| crystal | case | method | remark | segregation energy from interstitial solution in bulk copper to the energetically most favourable site (negative if bound) [eV] |
|---|---|---|---|---|
| H segregated at the Σ3 (111)[1-10] symmetric tilt grain boundary in fcc Cu | one segregated atom for every 0.66 nm² of boundary | RPBE | the same calculation in r2SCAN missed its lab check | 0.00 |
| C at the coincidence interface of Cu(111) with Ta-terminated trigonal Ta2N(0001) | one solute atom per 0.72 nm², matched at 13:9 surface cells, rotated by 13.9°, Ta2N strained by -1.2% and -1.2% | DFT (PBEsol) | not checked against measurements; an idealized interface, with no sites tried inside the Ta2N | -1.90 |
| C segregant at the N-terminated Cu(111)/TiN(111) coincidence interface | A = 0.66 nm² per solute, coincidence lattice of 4:3 surface meshes, azimuthal rotation 30°, TiN strained by -2.4% and -2.4% | r2SCAN meta-GGA | not checked against measurements; an idealized interface, with no sites tried inside the TiN | -0.05 |